Task: estimate the LDA result for Ag₄TeO₄S (P2₁3) (remark: doubtful: it includes the strain energy of another functional's geometry).
Answer: formation energy -0.80 eV per atom

Q: What does PBEsol+DMFT give for Pd₄Co (C2/m)?
A: The largest lasting moment of a d shell in the paramagnet is 1.879 μB, the largest instantaneous moment of a d shell is 2.055 μB and the mass enhancement of the quasiparticles is 3.097.